crystal	case	theory	remark	density of states at the Fermi level in cation plane 7 [per eV per cation]	density of states at the Fermi level in cation plane 8 [per eV per cation]
polar Pca2_1 Hf0.5Zr0.5O2(001) slab between the Ti faces of two TiN(111) electrodes shorted together	8 cation planes thick, ordered alloy, rock-salt TiN strained to fit the film, abrupt single-domain model, polarization counted from cubic fluorite, polarized from bottom to top, with one added H atom between cation planes 5 and 6 from the bottom, one per 79 Å², neutral cell, planes counted from the interface that the polarization points away from	r2SCAN+rVV10	not checked against measurements; the film became distorted at an interface	0.040	0.28
wurtzite-type Al0.67Sc0.33N(0001) capacitor with Ti-terminated TiN(111) electrodes at zero bias	8 cation planes thick, ordered alloy with zigzag chains of the rarer cation, rock-salt TiN strained to fit the film, abrupt single-domain model, polarized from bottom to top, with one added N atom in the layer of cation plane 4 from the bottom, one per 55 Å², neutral cell, planes counted from the interface that the polarization points away from	r2SCAN+rVV10	not checked against measurements; the electrode is strained by up to 5.6%	0.0079	0.031
a shorted capacitor of polar (Pca21) ZrO2 (001) between Mo(110) electrodes	8 cation planes thick, bcc Mo strained to fit the film, abrupt single-domain model, polarization counted from cubic fluorite, with 1/2 F added for each outermost cation at its top interface, polarized toward the top interface, planes counted from the interface that the polarization points away from	r2SCAN+rVV10	not checked against measurements	0.0053	0.11